## Ta₂Nb₃WC₆ (space group C2/m)
r²SCAN results
near-Fermi-level density of states (DOS, window half-width ≈ 0.4 eV): 0.349 states/eV per atom

## Ni₄Bi₃AsP₄ (space group P1)
r²SCAN results
near-Fermi-level density of states (DOS, window half-width ≈ 0.4 eV): 0.360 states/eV per atom

## La₂Ru₆InSi₃ (space group Pmm2), Y(La) (next to 2 In, 2 La, 12 Ru and 4 Si), 1-in-4 replacement
vdW-DF-C09 results
near-Fermi-level density of states (DOS, window half-width ≈ 0.4 eV): 0.847 states/eV per atom

## ordered MgAl₀.₅In₀.₅ (space group P2/m), Si(Al), 1-in-8 replacement
r²SCAN+rVV10 results
near-Fermi-level density of states (DOS, window half-width ≈ 0.4 eV): 0.383 states/eV per atom

## Pt19AuHg4P4 (space group I4/mmm)
rev-vdW-DF2 results
near-Fermi-level density of states (DOS, window half-width ≈ 0.4 eV): 0.419 states/eV per atom

## HfNb3Al2C2 (space group P3m1), neutral Nb-on-Hf antisite, 32-atom cell
r²SCAN results
near-Fermi-level density of states (DOS, window half-width ≈ 0.4 eV): 0.340 states/eV per atom

## Ta₂HfNbCo₆Ga₂ (space group P3m1)
AM05 results
near-Fermi-level density of states (DOS, window half-width ≈ 0.4 eV): 1.171 states/eV per atom
ΔH_mix relative to TaNbCo₃Ga (P6̄m2) and TaHfCo₃Ga (P6̄m2): 2.169 meV/atom

## TaCoW₂ (space group F4̄3m), neutral V(W) (next to 4 Co and 4 W), 32-atom simulation cell
r²SCAN results
remark: not the ground state
near-Fermi-level density of states (DOS, window half-width ≈ 0.4 eV): 0.549 states/eV per atom
spin polarisation near the Fermi level: 25.40 %
total spin magnetic moment of the cell: 10.4 μB
highest spin moment of any atom: 1.610 μB

## Cu3Al (space group P21/m), Zn substituting for Al, 25% Zn
PBEsol+D3(BJ) results
near-Fermi-level density of states (DOS, window half-width ≈ 0.4 eV): 0.272 states/eV per atom

## MoTiSe₂Te₂ (space group P3m1), neutral Te(Se) (next to 3 Mo), 24-atom simulation cell
optB88-vdW results
near-Fermi-level density of states (DOS, window half-width ≈ 0.4 eV): 0.388 states/eV per atom

## IrRuRh₃NiAl₆ (space group Fmmm)
r²SCAN results
near-Fermi-level density of states (DOS, window half-width ≈ 0.4 eV): 0.265 states/eV per atom
ΔH_mix relative to Ru₂Rh₃NiAl₆ (Pmmm) and Ir₂Rh₃NiAl₆ (Pmmm): -15.35 meV/atom

## Ti₂CuAl (space group P4/mmm), Pb(Al), dopant: Pb, 25%
GGA-PBEsol results
near-Fermi-level density of states (DOS, window half-width ≈ 0.4 eV): 1.005 states/eV per atom

## FeB-type LaSi, neutral V(Si), 32-atom simulation cell
DFT-LDA results
near-Fermi-level density of states (DOS, window half-width ≈ 0.4 eV): 0.847 states/eV per atom

## Ga4Bi3Sb (space group I4mm), Ge substituting for Bi (site 2 of 2), 1 in 12
DFT-LDA results
remark: doubtful
near-Fermi-level density of states (DOS, window half-width ≈ 0.4 eV): 0.344 states/eV per atom

## AuCuSn2 (space group P3m1)
r²SCAN+D3(BJ) results
near-Fermi-level density of states (DOS, window half-width ≈ 0.4 eV): 0.328 states/eV per atom

## PbGe₇ (space group P3m1), neutral V(Ge) (site 4 of 7), 32-atom simulation cell
GGA-PBE results
near-Fermi-level density of states (DOS, window half-width ≈ 0.4 eV): 0.242 states/eV per atom